## tetragonal Cd₃SnSe₄ (I4̄2m)
r2SCAN+D3(BJ) results
remark: doubtful
electron effective mass: 0.82 m₀

## KFeGaH6 (C2)
mBJ results
electron effective mass: 1.68 m₀

## rhombohedral KNa₂YCl₆ (R3̄)
TM results
remark: doubtful
electron effective mass: 4.25 m₀

## monoclinic ZrSnSe₄ (P2₁/m), 2D slab, 1L
rVV10 results
electron effective mass: 0.51 m₀

## monoclinic In₄S₃Se₃ (Pm)
r2SCAN+D3(BJ)-ATM+SOC results
electron effective mass: 0.17 m₀

## Cu2SiO3 (Cmc21)
sX-LDA results
electron effective mass: 0.58 m₀

## tetragonal AuTlS₂ (P4/mbm)
HSE06 results
electron effective mass: 0.34 m₀

## tetragonal Li₂CdSiS₄ (I4̄)
LDA results
electron effective mass: 0.35 m₀

## tetragonal PH₄Br (P4/nmm)
HSE06+D3 results
electron effective mass: 0.46 m₀

## tetragonal TlInAl₂Po₄ (I422)
HSE06 results
remark: doubtful: the gap is so narrow that the bands may be inverted
electron effective mass: 0.29 m₀

## trigonal CaMg₂S₃ (P3̄m1)
r2SCAN results
electron effective mass: 0.49 m₀

## cubic Mg₂GeO₄ (Fd3̄m)
PBEsol results
electron effective mass: 0.33 m₀

## monoclinic AlVNb₂O₈ (Cm)
r2SCAN results
remark: doubtful
electron effective mass: 5.00 m₀

## monoclinic CsHSe (P2₁/m)
LDA results
electron effective mass: 0.33 m₀

## tetragonal Cd₂SnS₄ (I4̄2m)
r2SCAN results
electron effective mass: 0.25 m₀

## orthorhombic Al₄GaNP₄ (Imm2)
PBEsol results
electron effective mass: 0.19 m₀

## GaAlBAs3 (Cm)
r2SCAN+rVV10 results
remark: doubtful
electron effective mass: 0.28 m₀

## monoclinic La₄SnPbO₁₀ (P2/m)
r2SCAN+D3(BJ) results
electron effective mass: 0.47 m₀

## Cs3ClBr2 (P-3m1)
LDA results
electron effective mass: 0.38 m₀

## trigonal Li₂ReBr₆ (P3̄1m)
HSE06 results
remark: not the ground state; doubtful
electron effective mass: 2.23 m₀

## monoclinic Mg₂VBr₆ (C2/m), 2D slab, 1L
rev-vdW-DF2 results
remark: doubtful: differences from other cells or methods may come from unequal k-meshes, smearings or other settings
electron effective mass: 1.72 m₀

## Cd2SnSe2S2 (P1)
HSE06 results
electron effective mass: 0.19 m₀

## monoclinic ScBi₃O₆ (P2₁/c)
r2SCAN+rVV10 results
electron effective mass: 0.53 m₀

## orthorhombic MgSn₂O₃ (Pmmn), 2D slab, layer count 2
rVV10 results
electron effective mass: 0.58 m₀

## monoclinic InGaAl₈As₈Sb₂ (Pm)
LAK results
electron effective mass: 0.12 m₀

## CdCl2-type NiO₂, 2D slab, layer count 2
r2SCAN+D3(BJ) results
electron effective mass: 0.90 m₀

## Ti3Pt2NiSi3 (P3m1)
MS-PBEl results
electron effective mass: 1.78 m₀

## trigonal Cs₂SrMnBr₆ (P3̄m1)
r2SCAN+rVV10 results
electron effective mass: 1.65 m₀

## monoclinic Sn₃S₅Se (Cm)
HSE06+D3 results
remark: doubtful
electron effective mass: 0.43 m₀

## monoclinic RbNa₄I₅ (C2/m)
LDA results
electron effective mass: 0.28 m₀

## orthorhombic RbK₂I₃ (Immm)
r2SCAN+rVV10+SOC results
electron effective mass: 0.34 m₀

## tetragonal Li₂TlCl₃ (P4̄m2)
PBEsol results
electron effective mass: 0.45 m₀